Calculated properties

MoO2(acac)2 adsorbed on Mo(321) precovered with 5.4 CO per nm², 1.67 nm² cell, acac: acetylacetonate by rev-vdW-DF2 => q_Bader(ads) -2.93 e, adsorption-induced work function change -0.78 eV, highest harmonic vibrational frequency of the adsorbate 3110 cm⁻¹